Calculated properties

HSE06 on r2SCAN+rVV10 geometries gives t-phase HfO2 (space group P42/nmc) (pinned to the (011) surface mesh of the polar phase at +2% biaxial strain, own lowest-energy film orientation) (remark: not checked against measurements; the tetragonal cell is distorted, and is tetragonal only on average) a computed electronic band gap of 5.95 eV.
DFT (r2SCAN) gives monoclinic (P21/c) ZrO2 with Y on 6.25% of the cation sites and compensating vacancies on 1.56% of the O sites (clamped to the polar phase's (001) plane at -1% biaxial strain, in its own lowest orientation, one quasi-random Zr30Y2O63 cell) (remark: not checked against measurements) a computed electronic band gap (counting any defect levels) of 4.13 eV.
HSE06 on r2SCAN+rVV10 geometries predicts that monoclinic (P21/c) ZrO2 with Al on 3.12% and Gd on 3.12% of cation sites and compensating vacancies on 1.56% of O sites (zero external stress, random alloy modelled by one Zr30AlGdO63 SQS) (remark: not checked against measurements; 4f levels left out) has a computed electronic band gap (counting any defect levels) of 5.28 eV.
r2SCAN+rVV10 gives antipolar orthorhombic (Pbca) ZrO2 doped with 6.25 cat.% Sc, charge-compensated by oxygen vacancies on 1.56% of the O sites (film constrained in plane to the (111) net of the polar phase, biaxially strained by +3%, own lowest-energy orientation, alloy modeled by one Zr30Sc2O63 SQS) (remark: not checked against measurements) a computed electronic band gap (counting any defect levels) of 4.04 eV.
HSE06 on r2SCAN+rVV10 geometries predicts that (Ca, Ta) co-doped layered hexagonal GaN with 33.3% Ca and 16.7% Ta on the cation sites, layers held flat (zero external stress, random alloy modelled by one Ga24Ca16Ta8N48 SQS) (remark: this method missed its lab check) has a computed electronic band gap (counting any defect levels) of 2.40 eV.
DFT-PBEsol predicts that antipolar orthorhombic (Pbca) ZrO2 doped with 18.8 cat.% Y, charge-compensated by oxygen vacancies on 4.69% of the O sites (zero external stress, random alloy modelled by one Zr26Y6O61 SQS) (remark: not checked against measurements; the antipolar phase is strongly distorted; a more distorted form of the stress-free antipolar phase is lower) has a computed electronic band gap (counting any defect levels) of 3.49 eV.
HSE06 on r2SCAN+rVV10 geometries gives the polar Pca2₁ phase of ZrO2 with 3.12 cat.% Sr and compensating vacancies on 1.56% of O sites ((111) film, εxx = εyy = 0%, single SQS cell (Zr31SrO63)) (remark: not checked against measurements) a computed electronic band gap (counting any defect levels) of 5.07 eV.
rev-vdW-DF2 with spin-orbit coupling gives an antiparallel bilayer of HfS2 in AbC AcB stacking (at +2% biaxial strain, sites lettered from the bottom, anions in capitals) (remark: not checked against measurements) a computed electronic band gap of 1.27 eV.
DFT-PBEsol predicts that the polar Pca2₁ phase of HfO2 with 18.8 cat.% Dy and compensating vacancies on 4.69% of O sites (zero external stress, random alloy modelled by one Hf26Dy6O61 SQS) (remark: not checked against measurements; the polar phase is strongly distorted; 4f levels left out) has a computed electronic band gap (counting any defect levels) of 3.91 eV.
HSE06 on r2SCAN+rVV10 geometries gives titanium-doped Hf0.5Zr0.5O2 in the polar Pca2_1 phase, Ti on 6.25% of cation sites (film constrained in plane to the (111) net of the polar phase, biaxially strained by +1%, own lowest-energy orientation, alloy modeled by one Hf15Zr15Ti2O64 SQS) (remark: not checked against measurements) a computed electronic band gap (counting any defect levels) of 4.67 eV.
HSE06 on r2SCAN+rVV10 geometries predicts that an α-In2Se3-type monolayer of In2Se3 (at +4% biaxial strain, relaxed from a polar start, fourfold metal below and sixfold above) (remark: not checked against measurements) has a computed electronic band gap of 1.34 eV.
r2SCAN+rVV10 predicts that the 180° polarization domain wall on (21-30) in wurtzite-structure AlN (IDB* with kinks 2.5 u.c. apart, migration step = shift of the existing kinks) (remark: not checked against measurements; small changes of the gap are unreliable) has a computed electronic band gap (of a single domain, on the supercell's k-mesh) of 4.89 eV, a computed electronic band gap (with the walls, on the supercell's k-mesh) of 4.77 eV, a valence band edge relative to the single-domain value of 0.10 eV and a conduction-band edge shift relative to a single domain of -0.02 eV.
HSE06 on r2SCAN+rVV10 geometries predicts that (Zn, Hf) co-doped layered hexagonal AlN with 8.33% Zn and 8.33% Hf on the cation sites, layers held flat (zero external stress, random alloy modelled by one Al40Zn4Hf4N48 SQS) (remark: this method missed its lab check) has a computed electronic band gap (counting any defect levels) of 3.56 eV.
DFT (LDA) gives gadolinium–gallium co-doped tetragonal Hf0.5Zr0.5O2 (P42/nmc), on 3.12% and 3.12% of cation sites respectively, with 1.56% of O sites vacant as compensation (zero external stress, random alloy modelled by one Hf15Zr15GdGaO63 SQS) (remark: not checked against measurements; 4f levels left out) a computed electronic band gap (counting any defect levels) of 4.10 eV.
HSE06 on r2SCAN+rVV10 geometries predicts that monoclinic (P21/c) HfO2 with Zr on 50% of the cation sites, the dopants successively filling adjacent cation planes perpendicular to the polar phase's b axis (variable-cell relaxation to zero stress, Hf16Zr16O64 supercell) has a computed electronic band gap (counting any defect levels) of 5.43 eV.
HSE06 on r2SCAN+rVV10 geometries predicts that silicon-doped HfO2 in the polar Pca2_1 phase, Si on 6.25% of cation sites (ε = 0% (biaxial), (111) film, Hf30Si2O64 SQS supercell, uniform P reversal, spacer and polar layers trading places) (remark: another path to the same state is lower) has a computed electronic band gap (at the transition state) of 6.52 eV.